Computed values

Within r2SCAN, MgAl<sub>2</sub>Si<sub>2</sub> (I-42d) is found to have a ΔE<sub>f</sub> of 0.02 eV/atom.
NeRh<sub>4</sub>P<sub>12</sub> (Im-3) was studied in r2SCAN, where its net spin moment equals 0.00 μB/atom.